Ga3Al2Sb5 (gallium aluminum antimonide) (R3m), uniaxial [1-100] strain of +1.5% by DFT-PBEsol => lattice constant a 4.383 Å, lattice constant c 52.96 Å, density 4.977 g/cm³, mean distance to the nearest neighbour 2.655 Å, shortest distance from Sb to its first shell of neighbours 2.645 Å, longest distance from Sb to its first shell of neighbours 2.675 Å
W2MoO9 (tungsten molybdenum oxide) (Cmmm) by DFT-PBE => volume 15.4 Å³ per atom
Mg3Bi2 (Pn-3m) by PET-OMAD-S (machine-learned potential) (remark: without LO-TO splitting) => highest zone-center phonon 271 cm⁻¹
Cu2MgHfO4 (copper magnesium hafnium oxide) (P-3m1) by DFT-PBE => formation energy -1.81 eV per atom